r2SCAN+rVV10 predicts that melt-quenched amorphous ZrHfLaOx (Zr:Hf:La = 50:42:8) (remark: a learned potential made the glass) has a harmonic vibrational heat capacity per unit mass at 500 K of 0.406 J/(g K) and a harmonic vibrational heat capacity per unit mass at 600 K of 0.419 J/(g K).
r2SCAN+rVV10 predicts that melt-quenched amorphous Si0.147C0.853:H (32 at.% H, density 2.470 g/cm³) (remark: a learned potential made the glass; the glass is under strong stress) has a harmonic vibrational heat capacity per unit mass at 100 K of 0.165 J/(g K), a harmonic vibrational heat capacity per unit mass at 150 K of 0.328 J/(g K), a harmonic vibrational heat capacity per unit mass at 200 K of 0.498 J/(g K), a harmonic vibrational heat capacity per unit mass at 250 K of 0.667 J/(g K), a harmonic vibrational heat capacity per unit mass at room temperature of 0.832 J/(g K) and a harmonic vibrational heat capacity per unit mass at 400 K of 1.13 J/(g K).
r2SCAN predicts that a-Co–P (83 at.% Co and 17 at.% P) (remark: a learned potential made the glass) has a harmonic vibrational heat capacity per unit mass at 100 K of 0.236 J/(g K), a harmonic vibrational heat capacity per unit mass at 150 K of 0.325 J/(g K), a harmonic vibrational heat capacity per unit mass at 200 K of 0.373 J/(g K), a harmonic vibrational heat capacity per unit mass at 250 K of 0.400 J/(g K), a harmonic vibrational heat capacity per unit mass at room temperature of 0.417 J/(g K) and a harmonic vibrational heat capacity per unit mass at 400 K of 0.435 J/(g K).
r2SCAN+rVV10 predicts that melt-quenched amorphous SiN (atomic ratio Si:N = 62:38, density 2.305 g/cm³) (remark: a learned potential made the glass) has a harmonic vibrational heat capacity per unit mass at 100 K of 0.219 J/(g K), a harmonic vibrational heat capacity per unit mass at 150 K of 0.384 J/(g K), a harmonic vibrational heat capacity per unit mass at 200 K of 0.523 J/(g K), a harmonic vibrational heat capacity per unit mass at 250 K of 0.634 J/(g K), a harmonic vibrational heat capacity per unit mass at room temperature of 0.722 J/(g K) and a harmonic vibrational heat capacity per unit mass at 400 K of 0.843 J/(g K).
r2SCAN+rVV10 gives melt-quenched amorphous SiAlCaOx (Si:Al:Ca = 73:22:5) (remark: a learned potential made the glass) a harmonic vibrational heat capacity per unit mass at 100 K of 0.265 J/(g K), a harmonic vibrational heat capacity per unit mass at 150 K of 0.419 J/(g K), a harmonic vibrational heat capacity per unit mass at 200 K of 0.548 J/(g K), a harmonic vibrational heat capacity per unit mass at 250 K of 0.655 J/(g K), a harmonic vibrational heat capacity per unit mass at room temperature of 0.745 J/(g K) and a harmonic vibrational heat capacity per unit mass at 400 K of 0.880 J/(g K).
r2SCAN+rVV10 predicts that melt-quenched amorphous Si–Te–S (15 at.% Si, 50 at.% Te and 35 at.% S) (remark: a learned potential made the glass; the alloy has partly unmixed) has a harmonic vibrational heat capacity per unit mass at 100 K of 0.201 J/(g K), a harmonic vibrational heat capacity per unit mass at 150 K of 0.237 J/(g K), a harmonic vibrational heat capacity per unit mass at 200 K of 0.259 J/(g K), a harmonic vibrational heat capacity per unit mass at 250 K of 0.274 J/(g K), a harmonic vibrational heat capacity per unit mass at room temperature of 0.284 J/(g K) and a harmonic vibrational heat capacity per unit mass at 400 K of 0.296 J/(g K).
r2SCAN+rVV10 predicts that melt-quenched amorphous Sb–Se (22 at.% Sb and 78 at.% Se) (remark: a learned potential made the glass) has a harmonic vibrational heat capacity per unit mass at 500 K of 0.278 J/(g K) and a harmonic vibrational heat capacity per unit mass at 600 K of 0.279 J/(g K).
r2SCAN+rVV10 predicts that melt-quenched amorphous Ga–Ge–Se (15 at.% Ga, 25 at.% Ge and 60 at.% Se) (remark: a learned potential made the glass) has a harmonic vibrational heat capacity per unit mass at 500 K of 0.322 J/(g K) and a harmonic vibrational heat capacity per unit mass at 600 K of 0.324 J/(g K).